formula & space group & system & theory & remark & result & experimental value \\
\hline
GaRhF$_{6}$ & R$\bar{3}$ & - & DFT-PBEsol & doubtful & direction-averaged hole mass m$_{h}$ (harmonic mean) 5.732 mₑ & - \\
Au$_{7}$Sn & Fm$\bar{3}$m & - & DFT-PBEsol & - & wavenumber of the lowest-lying optical phonon at the Brillouin zone centre (negative if imaginary) 38.77 cm^-1 & - \\
TaW$_{3}$ & P4/mmm & - & LAK & - & ΔH$_{f}$ -0.07 eV atom⁻¹ & - \\
ordered Al0.5In0.5GaNAs & Pm, monoclinic & +4.5% biaxial strain in the (001) plane, other dimensions held & PBEsol+D3(BJ) & - & electronic DOS in a window of about ±0.2 eV centered on the Fermi energy 0.029 states/eV per atom & - \\
Sr$_{2}$CaPt$_{3}$Si$_{6}$ & C2/m & - & DFT-r2SCAN & - & calculated E$_{gap}$ 0.00 eV & - \\
Na3MnH6 (sodium manganese hydride) & R-3 & -1.2% biaxial strain in the (11-20) plane & CHGNet 0.3.0 (machine-learned potential) & - & wavenumber of the lowest-lying optical phonon at the Brillouin zone centre (negative if imaginary) 20.51 cm^-1 & - \\
ZrPt$_{3}$S$_{8}$ & P$\bar{3}$m1 & - & HSE03 & - & calculated E$_{g}$ (direct) 1.444 eV & - \\
La$_{2}$ScInO$_{6}$ & R$\bar{3}$ & - & DFT-r2SCAN & - & wavenumber of the lowest-lying optical phonon at the Brillouin zone centre (negative if imaginary) -58.80 cm^-1 & - \\
ZrWGe$_{2}$Si$_{2}$ & C2/m & - & DFT-PBEsol & - & density 8.456 g/cm³; mean nearest-neighbor separation 2.687 Å; a-axis lattice constant 8.986 Å; lattice parameter b 3.300 Å; lattice constant c 6.789 Å; ∠(a, c) of the conventional cell 111.6 degrees & - \\
BaSrTa$_{2}$O$_{6}$ & P4/mmm & sheared by +2.4% between the [001] and [110] axes & DFT-PBEsol & - & λ 0.232; mean free path of electrons at 300 K 16.12 nm & - \\
TiCoPtCu & F$\bar{4}$3m & - & EAM (force field) & - & volume 13.5 Å^3/atom & - \\
LaZn2P2 & I4/mmm & on the lattice of LaCu2P2 & optB88-vdW & - & electronic DOS in a window of about ±0.2 eV centered on the Fermi energy 0.320 states/eV per atom & - \\
Rb$_{2}$Se & Fdd2 & - & SCAN & - & calculated E$_{g}$ (direct) 2.301 eV & - \\
ScSbO$_{4}$ & P2$_{1}$/c & - & mTASK & - & direction-averaged hole mass m$_{h}$ (harmonic mean) 1.869 mₑ & - \\
Ag2ZnGeTe4 & I-4 & - & PET-OMat-S (machine-learned potential) & - & wavenumber of the lowest-lying optical phonon at the Brillouin zone centre (negative if imaginary) 26.53 cm^-1 & - \\
Sr$_{3}$Ca$_{3}$Ag$_{4}$Zn$_{2}$ & C2/m & - & HSE12 & - & electronic DOS in a window of about ±0.4 eV centered on the Fermi energy 0.626 states/eV per atom; mixing enthalpy with respect to Cmmm Ca$_{3}$Ag$_{2}$Zn and Cmmm Sr$_{3}$Ag$_{2}$Zn 15.66 meV/atom & - \\
Ta2VC2 & R-3m & - & r2SCAN+D3(BJ) & - & volume 11.7 Å^3/atom & - \\
LaYCdZn & P4mm & - & MACE-MPA-0 (machine-learned potential) & - & volume 26.5 Å^3/atom & - \\
Cs$_{4}$Au$_{4}$Se$_{2}$TeS & Imm2 & - & vdW-DF3-opt1 & - & ΔH$_{f}$ -0.76 eV atom⁻¹ & - \\
Cd$_{3}$Se$_{2}$Te & Pmm2 & - & PET-OMat-S (machine-learned potential) & - & ΔH$_{f}$ -0.56 eV atom⁻¹ & - \\
CdZnSeTe & P3m1 & -4.5% (0001) biaxial strain, out-of-plane dimension fixed & DFT (LDA) & doubtful: the result may owe much to the strain of another method's geometry & calculated E$_{gap}$ 0.00 eV & - \\
CsBeAs & P4/nmm & - & DD-RSH-CAM+SOC & - & calculated E$_{gap}$ 1.28 eV & - \\
AgCuF$_{6}$ & R$\bar{3}$ & (11$\bar{2}$0)-plane biaxial strain: -1.2% & DFT-HSE06 & without LO-TO splitting & top zone-centre optical mode 563 cm^-1 & - \\
HfSi$_{5}$C$_{6}$ & R3 & +3% (0001) biaxial strain, out-of-plane dimension fixed & DFT-r2SCAN & - & wavenumber of the lowest-lying optical phonon at the Brillouin zone centre (negative if imaginary) 122.1 cm^-1; average high-frequency dielectric constant 8.022; long-wavelength refractive index n$_{∞}$ averaged over polarisation directions 2.832; birefringence (n$_{e}$ − n$_{o}$) 0.061 & - \\
InGa3P4 & Pm & - & r2SCAN+D3(BJ)-ATM & - & volume 21.3 Å^3/atom & - \\
NaAgPtCl$_{6}$ & P312 & - & DFT-r2SCAN & - & volume 25.3 Å^3/atom & - \\
NbWCN & Amm2 & - & DFT-HSE06 & - & volume 10.5 Å^3/atom & - \\
Ta$_{2}$V$_{4}$N$_{3}$ & C2/m & - & DFT-HSE06 & - & volume 11.2 Å^3/atom & - \\
BaAg2Si2 & I4/mmm & -1% biaxial strain in the (110) plane & optB88-vdW & - & volume 21.8 Å^3/atom & - \\
Ga$_{3}$AlP$_{2}$Sb$_{2}$ & Amm2 & - & DFT (LDA) & doubtful: it includes the strain energy of another functional's geometry & ΔH$_{f}$ -0.21 eV atom⁻¹ & - \\
wurtzite BeO & - & - & PET-OMAD-S (machine-learned potential) & - & bulk elastic modulus 209 GPa & bulk modulus = 240 GPa \\
CsKAg2O4 & C2 & -2% biaxial strain in the (001) plane & HSE06+BSE & - & E$_{b}$^exc of the direct-exciton ground state 2.020 eV; optical gap (lowest bright exciton) 1.723 eV & - \\